Calculated properties

Nb3WMo2 (Cm), (010) surface, 6.4 Å film by BEEF-vdW (remark: doubtful: it includes the strain energy of another functional's geometry) => surface formation energy 3.21 J/m2
Hg$_3$S$_2$Se (#9), indium dopant on a mercury site (site 1 of 3), 1 in every 18 substituted by r2SCAN meta-GGA => calculated electronic gap between occupied and empty levels 0.000 eV
AgCuTl$_2$Cl$_6$ (#139), germanium dopant on a thallium site, 1 in every 8 substituted by HSE06 hybrid DFT => mean density of states in a window of roughly ±0.4 eV centred on E$_F$ 0.196 states/eV per atom
Na$_2$PdSe$_2$ (#36) by DFT (PBEsol) => calculated widest band gap in the vicinity of the Fermi level 0.655 eV, calculated electronic gap between occupied and empty levels 0.655 eV